crystal & symmetry & functional & density of states at the Fermi level with spin-orbit coupling [per eV per atom] \\
\hline
LaIr$_2$PdAl$_4$ & R$\bar{3}$m & r2SCAN & 0.35 \\
HfPdIn & P$\bar{6}$2c & r2SCAN & 0.35 \\
Sr$_6$Ag$_3$Au & P2$_1$/m & r2SCAN & 0.74 \\
Li2Au4AlSn & R-3m & r2SCAN & 0.27 \\